Crystal; Space group; System; Functional; Remark; Result
Ca2Ge7O16; P-4b2; (201) surface; band alignment (HSE06, as a correction to r2SCAN); about 1.2 eV more on a face of like energy; barrier for holes from cubic SiC by HSE06 1.61 eV
DyNi4As2; P42/mnm, #136; -; r²SCAN; -; energy of formation -0.66 eV/atom
PbMg17Zn18Se18S18; P3m1, #156; -; r2SCANh; -; calculated band gap 2.50 eV
LiVP4O12·6H2O; P-1, #2; -; r2SCAN+rVV10; the magnetic order is undecided; net moment 0.06 μB/atom